DFT results

CaZn₂P₂ [P3̄m1], -1% uniaxial strain along [0001] by PBEsol → mean transverse strain ε_trans 0.184 %
D022 VAl₃, +4.5% uniaxial strain along [110] by r2SCAN → mean transverse strain ε_trans -0.499 %
B₂AsSb [R3m], -3% uniaxial strain along [0001] by PBEsol → mean transverse strain ε_trans 0.438 %
LaAl₂Ge₂ [P3̄m1], +2% uniaxial strain along [0001] by PBEsol → mean transverse strain ε_trans -0.748 %
MgBe2N2 [P-3m1], -1% uniaxial strain along [0001] by PBEsol → mean transverse strain ε_trans 0.140 %
Sc₂AlN₃ [I4/mmm], +1.5% uniaxial strain along [001] by PBEsol → mean transverse strain ε_trans -0.365 %
hcp Sc, -3% uniaxial strain along [0001] by PBEsol → mean transverse strain ε_trans 0.610 %
GaAl₃N₄ [P4̄m2], +3% uniaxial strain along [001] by PBEsol → mean transverse strain ε_trans -1.010 %